[optB88-vdW//rev-vdW-DF2] surface reaction CH3OH* → CH3* + OH* on Rh(211) precovered with 1.7 (EtCp)/nm², surface cell area 1.78 nm² (remark: not checked against measurements): reaction energy for separately adsorbed reactants and products = -0.86 eV
[RPBE//rev-vdW-DF2] the reaction CHCHCHCHCCH* → CHCHCCHCCH* + H* on Ir(100) (remark: not checked against measurements): reaction energy for separately adsorbed reactants and products = -0.01 eV